Calculated properties

formula & system & theory & remark & result \\
\hline
clinoenstatite (MgO$_{3}$Si) & lithium replacing magnesium, 4e position (0.24, 0.01, 0.46), grown under conditions most conducive to this defect & r²SCAN with HSE06 band edges & further charges may be stable & formation energy with Fermi level at valence band top (charge 0) 1.17 eV; formation energy with Fermi level at valence band top (charge -1) 3.23 eV \\
stannite Ag$_{2}$S$_{4}$SnZn & silver-on-zinc antisite defect, under the most favorable growth conditions for the defect & r²SCAN with HSE06 band edges & further charges may be stable & formation energy with Fermi level in mid gap 0.22 eV \\